HfNbCSn in P-6m2 by r2SCAN+SOC => calculated band gap 0.00 eV